Crystal  Space group  System  observed  Theory  Remark  Result
wurtzite BP  -  -  BP (adamantine, F-43m): band gap = 2.0 eV (300 K)  CAM-B3LYP+SOC  -  calculated largest gap near E_F 4.620 eV; calculated ε(lowest unoccupied) − ε(highest occupied) 4.620 eV
KPbP  P63mc  neutral K-on-Pb antisite, 24-atom cell, from the pure elements  -  vdW-DF2  doubtful: it includes the strain energy of another functional's geometry  defect formation enthalpy ΔH_f 1.16 eV
Al3AsSb2 (10-10)  P63mc  11.0 Å thick film  -  HSEsol  -  electron affinity χ 3.94 eV
BaSrCa2Pt  P2/m  lanthanum substitutional on calcium, 1 out of 12  -  vdW-DF-C09  doubtful: it includes the strain energy of another functional's geometry  substitutional energy 0.00 eV